DFT results

amorphous oxide with a metal composition of In:Ga:Zn = 2:1:1, O atom (bonded to 2 In, 1 Ga and 1 Zn; 2.71 Å from the defect) at an O vacancy (charge +2; the missing O was bonded to 3 In; nearest metals In at 2.2 Å, In at 2.5 Å, Ga at 2.7 Å, Zn at 2.7 Å and Zn at 2.8 Å) | LAK on r²SCAN geometries (remark: such values missed their lab check; a learned potential made the glass; includes a lasting rearrangement of the glass) | oxygen-17 quadrupolar coupling C_Q 2.07 MHz